Computed values

At the r2SCAN+rVV10 level, the reaction La-O + HF → La-F + H-O of one molecule with one La-O bond in amorphous LaAlO3 (at one 2.22 Å bond picked for a low product, with the attacked La bonded to 6 O, and the leaving O to 3 La at angles of 118° and 127° to the bond) (remark: this method missed its lab check on reaction energies; a learned potential made the glass; other bonds change too; the search is unsure in glasses with a metal; the molecule falls apart with no barrier; the attacked bond doesn't fully break) shows a ΔEr with respect to the isolated gas molecule and the empty glass host (exothermic if < 0) of -2.62 eV.
At the PBEsol + a Boltzmann size-effect model level, tetragonal Pt2Si (single-crystalline, specularity parameter p = 0, average over crystal orientations) (remark: not checked against measurements; its bulk resistivity comes from a calculation that missed its lab check) shows a 295 K resistivity of a square nanowire, 5 nm × 5 nm cross-section of 33.4 μΩ·cm, a 295 K resistivity of a square nanowire, 10 nm × 10 nm cross-section of 19.1 μΩ·cm, a 295 K resistivity of a square nanowire, 20 nm × 20 nm cross-section of 11.7 μΩ·cm and a 295 K resistivity of a square nanowire, 50 nm × 50 nm cross-section of 7.16 μΩ·cm.
At the scalar-relativistic CCSD(T) level, a pair of neutral N and P atoms in vacuum (lowest electronic state found, relative to the separated-atom limit) (remark: not checked against measurements) shows an interaction potential at an internuclear distance of 0.1 Å of 7978.4 eV, an interaction potential at an internuclear distance of 0.125 Å of 5608.2 eV, an interaction potential at an internuclear distance of 0.15 Å of 4152.7 eV, an interaction potential at an internuclear distance of 0.2 Å of 2517.3 eV, an interaction potential at an internuclear distance of 0.25 Å of 1633.1 eV and an interaction potential at an internuclear distance of 0.3 Å of 1094.2 eV.
According to rev-vdW-DF2//r2SCAN+rVV10, the reaction Ru(dmpd)2 → C14H21Ru* + H* (by C-H scission; Ru(dmpd)2 = bis(2,4-dimethylpentadienyl)ruthenium) on Mo(110) (clean surface) (A = 1.12 nm² per cell) (remark: r2SCAN+rVV10 missed its lab check on barriers; the adsorbed molecule has a nearly broken bond) has an activation barrier from the adsorbed state of 0.28 eV.
According to rev-vdW-DF2, Ir(cyclo-CCHCHCHCH)(CO)2* → Ir(CO)2* + cyclo-CCHCHCHCH* on Ir(111) (remark: this method missed its lab check) has an intrinsic activation energy of the surface step, from the adsorbed reactant of 0.84 eV.
According to B3LYP-D4/C-PCM, B–O bond cleavage in B(OH)F-OSi(OH)3 (a borosilicate glass cluster model) by HF2⁻ in aqueous solution (1 M etchant, 3 more waters treated explicitly, associative channel) (remark: this method missed its lab check) has an increase in Gibbs energy at 25 °C across the pair of points setting the barrier in ωB97M-V of 60.9 kJ mol⁻¹.
At the HSE06-D3(BJ)//r2SCAN+rVV10 level, the reaction HfCl3* + F* → Hf vacancy + HfFCl3(g) at a top Hf atom (originally bonded to 6 F) on amorphous HfF4 (surface area of 1.39 nm² per cell) (remark: not checked against measurements; a state may be metastable; one site of one small amorphous model) shows an etch product desorption energy of 2.54 eV.
According to ωB97M-V//r2SCAN+rVV10, the reaction Zr* + 4 F* + 3 Sn(acac)2(g) → Zr vacancy + ZrF(acac)3(g) + 3 SnF(acac)(g) at a top Zr atom (originally bonded to 6 F) on ZrF4 (β polymorph), (100) surface (surface area of 1.54 nm² per cell) (remark: r2SCAN+rVV10 missed its lab check on which materials etch) has a net reaction energy per atom removed of 2.63 eV.
At the r2SCAN-D4/SMD//B3LYP-D4 level, the aqueous oxidation of the Si-Si bond of Si(OH)3-SiH3 (a cluster model of silicon) by HO2⁻ (2 further explicit waters, etchant at 1 mol/L, multistep oxidation) (remark: this method missed its lab check) shows a Gibbs free energy barrier at 25 °C (largest rise from the reactants or any preceding minimum) of 28.1 kJ mol⁻¹ and a log₁₀(k_TST/s⁻¹) per bond (25 °C, [etchant] = 1 M) of 7.9.
At the HISS level, an N dangling bond (backed by three Ga) with added H near the interface of SiO2 on the polar faces of GaN (interface 2 (SiO2 on N-polar GaN(000-1)), 1.1 Å into the GaN) (remark: one site in one model; a lower structure may be missing; not checked against measurements) shows a dissociation energy for release of a free H atom, defect charge q = 0 in both initial and final states of 5.03 eV, a hydrogen binding energy referenced to the free atom (Fermi energy at the GaN valence-band maximum, positive if favourable) of 5.03 eV, a H binding energy Eb (free-atom reference, positive if bound, EF at GaN midgap) of 5.03 eV and a binding energy relative to an isolated H atom with the Fermi level at the conduction band minimum of GaN (positive = bound) of 3.02 eV.
According to LAK on r2SCAN geometries, a Zn atom (bonded to 4 O; 3.94 Å from the defect) at interstitial H (charge +1; as a hydroxyl; nearest metals Zn at 2.4 Å, Zn at 2.5 Å, Zn at 2.5 Å, Zn at 2.6 Å and Ga at 2.8 Å) in In-Ga-Zn oxide (amorphous, 1:3:6 metal atomic ratio) (remark: such values missed their lab check; a learned potential made the glass) has an electric quadrupole interaction constant C_Q(⁶⁷Zn) of 15.1 MHz.
According to TASK on r2SCAN geometries, hexagonal SiC (4H, P6₃mc) with 1.0×10²¹ Sn atoms/cm³ occupying 2.08% of the C positions (periodically repeated neutral dopants, h site coordinated by 4 Si, r2SCAN lattice constants of the pristine host, site symmetry 3m, no SOC) (remark: not checked against measurements) has a calculated undoped host band gap of 2.954 eV.
According to ωB97M-V//ωB97X-D3(BJ), the gas-phase dissociative electron attachment e⁻ + AlMe2(vinyl) → AlMe2 + C2H3⁻ (remark: not checked against measurements) has a thermodynamic threshold energy at 0 K of 3.31 eV.
At the r2SCAN+rVV10 level, the reaction [C2H3O2]* + Ru(dmbd)(CO)3 → [C2H3O2]Ru(dmbd)(CO)2* + CO (Ru(dmbd)(CO)3 = tricarbonyl(2,3-dimethylbutadiene)ruthenium) at a full inhibitor layer of acetic acid (bound by AcOH + OH* → C2H3O2* + H2O; 0.7 per nm²) on methylated a-SiO2 (SiOCH model) with 2.8 Si-CH3 and 1.4 OH per nm² (A = 1.45 nm² per cell) (remark: not checked against measurements; one patch of a glass that a learned potential made; the slab may have a lower form) shows a reaction energy from the separated reactants to the adsorbed products of 1.23 eV and a reaction energy to the fully separated products, referenced to the separated reactants of 1.10 eV.
According to RPBE-D3//r2SCAN+rVV10, Ru(EtCp)2 adsorbed on amorphous Al2O3 with 7.2 OH per nm² (intact molecule, surface coverage 0.45 nm^-2) (remark: not checked against measurements; one small patch, and a learned potential made the glass; the surface is metastable, as it has a lower form) has an E_ads (negative for stable adsorption) of -1.07 eV.
According to HSE06 ΔSCF on r2SCAN+rVV10 geometries, a surface Hf atom (bonded to 6 O, and to O of the adsorbate; 3.0 Å below the adsorbate-free surface's top heavy atom) beside the adsorbed product of the step O-H* + MoO2Cl2 → O-MoO2Cl* + HCl on amorphous HfO2 surface at a coverage of 6.7 OH per nm² (surface coverage 0.84 nm⁻²) (remark: its lab check passed, but had no case like this; one small patch, and a learned potential made the glass; the product may have lower forms; less sure for a transition metal in a compound) has a Hf 4f7/2 binding energy shift relative to the substrate peak of 0.52 eV.
According to ωB97X-D3(BJ), the reactant complex of the gas-phase reaction HfCpCl3 + Si(OH)(CH3)(OSiH3)2 → Hf(OSi(CH3)(OSiH3)2)Cl3 + CpH (singlet; second reactant: a molecular model of a silanol beside a methyl; surface modeled: a low-k organosilicate) has a ΔS with respect to the free reactants at 298 K and 1 bar of -228.4 J/(mol K) and a net Hirshfeld charge on the first reactant moiety of -0.07 e.
At the PBEsol level, the Ta-terminated rock-salt TaN(111) / bcc Mo(110) junction (stacking from bottom to top, 5:6 coincidence cell, strain ≤ 0.7%, close-packed rows rotated by 19° from one crystal to the next) (remark: the same calculation in r2SCAN missed its lab check; an idealized interface) shows a work of adhesion between TaN (bottom) and Mo (top) of 5.38 J m⁻².
At the PBEsol level, the Σ17 (223)[1-10] symmetric tilt grain boundary in fcc Ag (remark: the same calculation in r2SCAN missed its lab check; a lower structure may exist) shows a GB energy of 0.478 J m⁻².
At the scalar-relativistic LDA level, a pair of neutral Ba and W atoms in vacuum (lowest electronic state found, relative to the separated-atom limit) (remark: not checked against measurements) shows an interaction potential at an internuclear distance of 0.4 Å of 8667.9 eV, an interaction potential at an internuclear distance of 0.45 Å of 5994.3 eV, an interaction potential at an internuclear distance of 0.5 Å of 4294.0 eV, an interaction potential at an internuclear distance of 0.6 Å of 2358.4 eV, an interaction potential at an internuclear distance of 0.7 Å of 1350.9 eV and an interaction potential at an internuclear distance of 0.8 Å of 798.9 eV.
According to LAK with a full core hole on r2SCAN geometries, an O atom (neighbours Zn at 1.85 Å (which has 3 O), In at 2.09 Å (5 O), Zn at 2.10 Å (4 O), Zn at 2.22 Å (4 O); 2.76 Å from the defect) at an O vacancy (charge 0; the missing O was bonded to 2 In and 3 Zn; nearest metals Zn at 1.7 Å, In at 2.0 Å, Zn at 2.2 Å, Zn at 2.6 Å and In at 2.6 Å) in amorphous In-Zn oxide (In:Zn = 1:1) (1 eV broadening, energy scale calibrated to ZnO's measured peak) (remark: such values missed their lab check; a learned potential made the glass) has an O K-edge onset energy (σ = 0.25 Mb) of 531.43 eV, an O K-edge XAS centroid (528–548 eV) of 538.34 eV, an O K-edge XAS peak position (1st of 3 peaks) of 533.5 eV, an energy of the 2nd of 3 maxima in the oxygen K-edge X-ray absorption spectrum of 537.0 eV and an energy position of peak 3 of 3 in the O K-edge absorption spectrum of 546.5 eV.
At the DD-r2SCAN level, a Si substitutional on Zn (Si_Zn) in wurtzite ZnO in P6_3mc (lowest-energy structure taken separately for each charge) (remark: not checked against measurements) shows a V_rel (q = +2, EF = VBM) of 1.0 Å^3, a relaxation volume for q = +2, EF at the CBM of 6.0 Å^3, a change in formation energy per unit tensile biaxial strain in the (001) plane for charge state +2 with the Fermi level at the valence band maximum of -35 meV/% and a slope of defect formation energy vs. tensile strain, uniaxial stress along [100], charge +2, Fermi level at the valence band edge of -10 meV/%.
According to LDA, ZrO2 with the monoclinic P21/c structure and 6.25% cationic substitution by Ti (0 GPa, Zr30Ti2O64 quasirandom supercell, single configuration) (remark: not checked against measurements) has a tr(ε∞)/3 of 5.43.
According to r2SCAN+rVV10, single Pb adatom on a free-standing pristine 1H-MoTe2 monolayer (at the saddle point for penetration through the sheet) has a perpendicular distance from the mid-plane of the sheet of 1.71 Å, a Bader charge on the Pb atom of 0.45 e, a m_Hirshfeld(Pb) of 0.12 Bohr magnetons, a total spin magnetic moment of 2 Bohr magnetons, a shortest Pb–Te interatomic distance of 2.75 Å and a shortest Pb–Mo interatomic distance of 2.84 Å.